First-principles data

Compound & Space group & Case & Method & Remark & Result & observed \\
\hline
Ta2WS2Se4 & P3m1, #156 & - & HSEsol & - & electronic density of states near the Fermi level (within about 0.2 eV) 0.350 states/eV per atom & - \\
ordered La3MnIn0.5Ga0.5S7 & P3, #143 & FM spin arrangement & rMS-RPBEl & - & total magnetic moment per atom 0.42 μ_B/atom & - \\
Lu6NiIn2 & P-62m, #189 & - & DFT (PBEsol) & - & calculated bandgap 0.00 eV & - \\
SnPbMg2Se2Te2 & P3m1, #156 & -3% equibiaxial strain in (0001), other strain components zero & DFT (r2SCAN) & - & hole conductivity effective mass (directional harmonic mean) 0.505 m0; median optical excitation energy 4.112 eV; total energy per atom referenced to zero strain 15.79 meV per atom; mean in-plane stress σ∥ (positive = tensile) -2.739 GPa & - \\
IrZn2Ge & P63/mmc & - & DFT-LDA & doubtful: it includes the strain energy of another functional's geometry & formation enthalpy -0.22 eV atom⁻¹ & - \\
TlSbF4 & C2, #5 & - & DFT (r2SCAN) & doubtful: two programs disagree under PBEsol & conduction-band effective mass 0.95 m0 & - \\
ScTlSe2O8 & P-3m1, #164 & - & mTASK & - & conduction-band effective mass 1.02 m0 & - \\
LiVRuSi & F-43m, #216 & - & DFT (r2SCAN) & - & lowest q = 0 optical phonon frequency ν_opt (minus sign if imaginary) 243.2 1/cm & - \\
Zr4PdPtNi2Si4 & Pm, #6 & - & TASK & - & calculated bandgap 0.92 eV & - \\
Pt2CoNiGe2 & P-4m2, #115 & using the Pt2NiPdGe2 cell parameters & v2-sregTM & - & electronic density of states near the Fermi level (within about 0.2 eV) 0.474 states/eV per atom & - \\
ordered Sr0.5Ca0.5Cd2Al2N4 & P1, #1 & - & SevenNet-0 (machine-learned potential) & - & bulk modulus K 103 GPa & - \\
Ti2MoAl & P4/mmm, #123 & - & mBEEF & - & formation enthalpy -0.36 eV atom⁻¹ & - \\
Zr2WTi2C5 & R3m, #160 & ordered, space group R3m, 12% unlike pairs & hybrid DFT (HSE06) & doubtful: it includes the strain energy of another functional's geometry & formation enthalpy -0.77 eV atom⁻¹ & - \\
MgCd2Zn3Te6 & Cm, #8 & -2.25% equibiaxial strain in (010), other strain components zero & GW (G0W0@r²SCAN) & - & calculated bandgap 2.20 eV & - \\
ordered Mg0.5Zn0.5S & Pmc2_1, #26 & uniaxial strain ∥ [010]: -2.4% & TASK & - & hole conductivity effective mass (directional harmonic mean) 0.780 m0 & - \\
NaAlS2 & I-42d & - & PET-OMat-S (machine-learned potential) & - & formation enthalpy -1.23 eV atom⁻¹ & - \\
Sb2Te2Se & Immm, #71 & - & mBJ & doubtful & 589 nm refractive index 4.101 & - \\
BaLa2PbO6 & R-3, #148 & - & MACE-MPA-0 (machine-learned potential) & - & single-crystal elastic constant C44 25.88 GPa; VRH Poisson's ratio 0.301; isotropic aggregate VP 4.508 km/s; transverse elastic wave velocity in the polycrystal 2.406 km/s; elastic Debye temperature θD 302.5 K & - \\
Cs3Bi & P63/mmc & - & hybrid DFT (HSE06) & - & calculated bandgap 0.27 eV & Cs3Bi (phase not stated): band gap 0.5 eV \\
ordered TiTaSe3.5Te0.5 & Pm, #6 & -3% equibiaxial strain in (001), other strain components zero & r²SCAN+D3(BJ) & - & electronic density of states near the Fermi level (within about 0.4 eV) 0.414 states/eV per atom; total energy per atom referenced to zero strain 22.25 meV per atom; mean in-plane stress σ∥ (positive = tensile) -5.341 GPa & - \\
C8H18N2Te4 & C2/m, #12 & under 0.5 GPa pressure & rVV10 & - & lowest q = 0 optical phonon frequency ν_opt (minus sign if imaginary) -45.77 1/cm & - \\
C6H6N2O4S & Cc & at 4.5 GPa & GLLB-SC & doubtful & conduction-band effective mass 5.21 m0 & - \\
Mn2Fe5Pt3 & P2/m, #10 & - & DFT (PBEsol) & doubtful & electronic density of states near the Fermi level (within about 0.2 eV) 0.951 states/eV per atom; spin polarization near EF 5.14 %; maximum local spin moment 2.759 μB & - \\
La2SiO2 & I4/mmm & - & v2-sregTM & - & electronic density of states near the Fermi level (within about 0.2 eV) 0.768 states/eV per atom & - \\
Sr2In & P-62m, #189 & - & hybrid DFT (HSE06) & - & bulk modulus K 22 GPa & - \\
Sr3NiAs2O9 & P-3m1, #164 & - & optB88-vdW & - & electronic density of states near the Fermi level (within about 0.4 eV) 0.294 states/eV per atom; spin polarization near EF -59.87 %; maximum local spin moment 1.558 μB & - \\
Pt4CoCu5 & C2/m & - & DFT (PBEsol) & - & atomic volume 12.9 Å^3/atom & - \\
Ga2B2P3Sb & R3m, #160 & (0001)-plane biaxial strain: +3% & DFT (PBEsol) & - & total energy per atom referenced to zero strain 20.86 meV per atom; mean in-plane stress σ∥ (positive = tensile) 6.128 GPa & - \\
TaMoNiAl & F-43m, #216 & [001] axis strained by +1.5%, remaining dimensions unchanged & SOGGA & - & electronic density of states near the Fermi level (within about 0.2 eV) 0.514 states/eV per atom; mean magnitude of the group velocity on the Fermi surface 2.316 10⁵ m/s; total energy per atom referenced to zero strain 2.684 meV per atom; axial stress under uniaxial loading (tensile positive) 4.184 GPa & - \\
ordered Hg0.75Zn0.25S0.5Se0.5 & P3m1, #156 & - & DFT (PBEsol) & - & single-crystal elastic constant C44 14.70 GPa; VRH Poisson's ratio 0.370; isotropic aggregate VP 3.279 km/s; transverse elastic wave velocity in the polycrystal 1.491 km/s; elastic Debye temperature θD 169.9 K & - \\
Pb3Cd2Se5 & R-3m, #166 & - & DFT (r2SCAN) & - & atomic volume 26.8 Å^3/atom & - \\
La4BiTe3 & Cmmm, #65 & - & DFT (PBEsol) & - & formation enthalpy -1.48 eV atom⁻¹ & - \\